{"compound": "Zr4V3CrGe4", "space_group": "C2/m, monoclinic", "method": "PBEsol", "remark": "doubtful: the cell and its end members may not have kept one structure", "energy of mixing from ZrVGe and ZrCrGe in the I4/mmm structure [meV/atom]": -13.05}